DFT results

At the PBE level, GdRu3Si2 (P6/mmm, no. 191) shows a volume of 16.3 A^3/atom.